Calculated properties

When the (103) face of discandium trisulfide (Sc2S3) in Fddd (Sc2S3-terminated, with Sc2S3 beneath) is calculated with r²SCAN, the tensile surface stress averaged over directions is 0.9 N/m.
We ran r²SCAN on a (001)-oriented rutile-type tantalum(IV) oxide surface (TaO2-terminated, with TaO2 beneath) and found that its tensile surface stress averaged over directions is 2.2 N/m.
We ran r²SCAN on a (10-12)-oriented NiPtIrO6 surface in P-31c (terminated by half a layer of O, with 2 O, half a layer of O and PtIr beneath) and found that its tensile surface stress averaged over directions is 1.0 N/m.
We ran r2SCAN+rVV10 on a (100)-oriented Ag3SbSe2S2 surface in C2 (Ag-terminated, with Se beneath) and found that its tensile surface stress averaged over directions is 0.2 N/m.
When a (001)-oriented U2Mo3Si4 surface in P21/c (terminated by half a layer of Mo, with 2 Si, U, Mo, U, 2 Si, 2 Mo and 2 Si beneath) is calculated with r²SCAN, the tensile surface stress averaged over directions is 3.1 N/m.
When a (110)-oriented Ta2NbO7F surface in Cmmm (terminated by half a layer of F, with O beneath) is calculated with r²SCAN, the tensile surface stress averaged over directions is 1.2 N/m.
We ran r²SCAN on a (0001)-oriented CaAl2Ge2O8 surface in P-3 (terminated by half a layer of Ca, with 3 O beneath) and found that its tensile surface stress averaged over directions is -2.8 N/m.
We ran r²SCAN on a (10-10)-oriented Y2Ru3Ir surface in P63/mmc (Y2Ru-terminated, with 2 Ru beneath) and found that its tensile surface stress averaged over directions is 3.8 N/m.
When a (010)-oriented Sr2Pt(OH)8 surface in P21/c (H-terminated, with O beneath) is calculated with r²SCAN, the tensile surface stress averaged over directions is 0.7 N/m.
When a (001)-oriented EuPdTl2 surface in Cmcm (Tl-terminated, with EuPd beneath) is calculated with r²SCAN, the tensile surface stress averaged over directions is 1.2 N/m.
When a (001)-oriented E-phase TiNiSi surface (Ni-terminated, with Si beneath) is calculated with r²SCAN, the tensile surface stress averaged over directions is 1.7 N/m.
When the (10-10) surface of TiNb3S6 in P6322 (ending in half a plane of Nb2S4 over TiNb2S4) is calculated with r²SCAN, the tensile surface stress averaged over directions is 0.8 N/m.
When a (001)-oriented Cu3FeS4 surface in I-42m (terminated by half a layer of Cu, with 2 S beneath) is calculated with r²SCAN, the tensile surface stress averaged over directions is -0.5 N/m.
We ran r²SCAN on a (001)-oriented CaNi2Ge2 surface in I4/mmm (terminated by half a layer of Ca, with Ge beneath) and found that its tensile surface stress averaged over directions is 0.1 N/m.
When a (100)-oriented Ba2PtZn2 surface in C2/m (Ba-terminated, with Zn beneath) is calculated with r²SCAN, the tensile surface stress averaged over directions is 0.0 N/m.
When a (010)-oriented Ba3ScBi3 surface in P21/c (Bi-terminated, with Ba, half a layer of Ba, half a layer of Ba and ScBi2 beneath) is calculated with r2SCAN+rVV10, the tensile surface stress averaged over directions is 0.1 N/m.
When a (110)-oriented CoSn3 surface in Cmce (Sn-terminated, with Sn and Co beneath) is calculated with r²SCAN, the tensile surface stress averaged over directions is -0.1 N/m.
We ran r²SCAN on the (100) surface of Pb2O3 in P21/c (ending in Pb over O and O) and found that its tensile surface stress averaged over directions is 1.5 N/m.
We ran r2SCAN+rVV10 on a (001)-oriented Ba5Se4S surface in Immm (terminated by half a layer of BaS, with BaSe beneath) and found that its tensile surface stress averaged over directions is 0.3 N/m.
When a (0001)-oriented δ2-molybdenum mononitride surface (terminated by half a layer of N, with Mo beneath) is calculated with r²SCAN, the tensile surface stress averaged over directions is 0.7 N/m.
We ran r²SCAN on the (10-14) surface of HfZrN2 in R-3m (ending in HfZrN2 over HfZrN2) and found that its tensile surface stress averaged over directions is 4.0 N/m.
We ran r2SCAN+rVV10 on a (10-1)-oriented SnSbSe3 surface in P21/m (Se-terminated, with Sn beneath) and found that its tensile surface stress averaged over directions is 1.0 N/m.
We ran r2SCAN+rVV10 on a (100)-oriented Ba3TiS5 surface in I4/mcm (Ba-terminated, with 2 S beneath) and found that its tensile surface stress averaged over directions is 0.8 N/m.
When a (0001)-oriented La3ZrSb5 surface in P63/mcm (terminated by half a layer of ZrSb2, with La3Sb3 beneath) is calculated with r2SCAN+rVV10, the tensile surface stress averaged over directions is 0.0 N/m.